Crystal & Space group & Case & Method & Volume per atom [Å³/atom] \\
\hline
SiSn & P6$_{3}$mc & (0001) biaxial strain, ε = -2% & GFN1-xTB (tight binding) & 26.9 \\